compound; symmetry; system; measured; functional; remark; E_f [eV per atom]
BiSbSeTe2; -; sheet; -; rVV10; doubtful: it includes the strain energy of another functional's geometry; -0.1
LaMnSi2; Cmcm; -; -; BLYP; doubtful: it includes the strain energy of another functional's geometry; -0.4
KRb2Bi; No. 216; -; -; PBE; -; -0.3
Ga2NAs; No. 156; -; -; MACE-MPA-0 (machine-learned potential); -; -0.1
Si7C3Ge4; No. 44; -; -; PBEsol; -; 0.3
ZrCl4; No. 13; -; formation enthalpy -230 kcal/mol, or -1.99 eV/atom (298 K); vdW-DF-C09; doubtful: it includes the strain energy of another functional's geometry; -2.1
WZ AlAs; -; -; AlAs (F-43m): formation enthalpy -116.32 kJ/mol (298.15 K); r2SCAN; -; -0.6
WHfO4; Pmmm; -; -; r2SCAN; doubtful: it includes the strain energy of another functional's geometry; -2.8
ordered In0.5Ga0.5As0.75Sb0.25; No. 38; -; -; PBE+D3(BJ); -; -0.2
SnGeCSi5; No. 38; -; -; r2SCAN; doubtful: it includes the strain energy of another functional's geometry; 0.4
MgReN2; No. 194; -; -; MACE-MPA-0 (machine-learned potential); -; -0.4
SnPt2Se6; No. 12; -; -; PBE+D3(BJ); -; -0.4
Fe2CoCu; No. 47; -; -; PBEsol; doubtful: it includes the strain energy of another functional's geometry; 0.1
CoCuAs4; No. 2; -; -; PW91; doubtful: it includes the strain energy of another functional's geometry; -0.1
Ge4S2TeSe; Pm; -; -; rVV10; -; -0.3
AlIn3BP5; No. 8; -; -; rSCAN; doubtful: it includes the strain energy of another functional's geometry; -0.3
WMoSi4; Cmmm; -; -; rSCAN; doubtful: it includes the strain energy of another functional's geometry; -0.4
NiIrSi2; No. 31; -; -; r2SCAN; -; -0.6
K2SbNbO6; No. 225; -; -; PBE; -; -2.1
natisite-type Li2TiSiO5; -; -; -; MACE-MPA-0 (machine-learned potential); -; -2.9
Sb2OS2; -; sheet; -; SCAN; doubtful: it includes the strain energy of another functional's geometry; -0.6
ordered Mg0.75Zn0.25O; No. 12; -; -; PBE; -; -2.4
Na2Te; No. 62; -; Na2Te (cubic, Fm-3m): formation enthalpy -353 kJ/mol (298 K); r2SCAN; doubtful: it includes the strain energy of another functional's geometry; -1.1
Ge5Sn; No. 156; -; -; MACE-MPA-0 (machine-learned potential); -; 0.0